When Cu5Sb (010) [C2/m] (slab thickness = 7.5 Å) is calculated with EV93 (remark: doubtful), the density of states within about 0.2 eV of the Fermi level is 0.216 states/eV per atom.
We ran r2SCAN+SOC on the (11-20) surface of Ir [R-3m] (10.8 Å film) and found that its density of states within about 0.2 eV of the Fermi level is 1.132 states/eV per atom.
When Ga5Co4Mn [P4/mmm] is calculated with DFT-HSE06, the density of states within about 0.2 eV of the Fermi level is 0.353 states/eV per atom, the spin polarisation near the Fermi level is -24.19 % and the largest spin moment on one atom is 3.504 μB.
We ran DFT-HSE06 on Pt3RhV2 (110) [Pmm2] (slab thickness = 8.7 Å) and found that its density of states within about 0.2 eV of the Fermi level is 0.654 states/eV per atom.
When ZnLa2Ca (110) [P4mm] (slab thickness = 5.2 Å) is calculated with DFT-PBEsol, the density of states within about 0.2 eV of the Fermi level is 1.416 states/eV per atom.
When BaNiAuP [P4/nmm] is calculated with MVS, the density of states within about 0.2 eV of the Fermi level is 0.683 states/eV per atom.
When Ga3NbZr4 (101) [I4/mcm] (slab thickness = 11.7 Å) is calculated with DFT-r2SCAN, the density of states within about 0.2 eV of the Fermi level is 0.998 states/eV per atom.
When the (010) surface of Pt5Pd4 [Immm] (16.5 Å film) is calculated with rMS-RPBEl, the density of states within about 0.2 eV of the Fermi level is 1.945 states/eV per atom.